Calculated properties

- Ge5Si4Sn (space group Cm), +3% uniaxial strain along [001]: PBE longest Si bond length in the first coordination shell 2.490 angstrom, strain averaged over the two transverse directions -0.410 %
- Ge3Si5 (space group Pmm2), +1% biaxial strain in the (001) plane: PBEsol longest Si bond length in the first coordination shell 2.415 angstrom, (001) out-of-plane strain -0.804 %
- GeSi7Ti4 (space group C2), -3.6% uniaxial strain along [010]: PBEsol longest Si bond length in the first coordination shell 3.177 angstrom, strain averaged over the two transverse directions 0.260 %
- GeO6Si2 (space group C2), +1.2% uniaxial strain along [100]: PBE longest Si bond length in the first coordination shell 1.637 angstrom, strain averaged over the two transverse directions -0.216 %
- NbSi4Ta2Zr (space group Pmmm), at 6 GPa: PBEsol longest Si bond length in the first coordination shell 2.989 angstrom, relative change in volume ΔV/V_0 -3.348 %
- GeN8Si5 (space group Pm), -0.75% biaxial strain in the (001) plane: PBE longest Si bond length in the first coordination shell 1.764 angstrom, (001) out-of-plane strain 0.549 %
- GeSi4 (space group C2/m), +3% uniaxial strain along [010]: PBE longest Si bond length in the first coordination shell 2.437 angstrom, strain averaged over the two transverse directions -0.597 %
- GeSi3O8 (space group C2/m), +2% uniaxial strain along [001]: LDA longest Si bond length in the first coordination shell 1.841 angstrom, strain averaged over the two transverse directions -0.601 %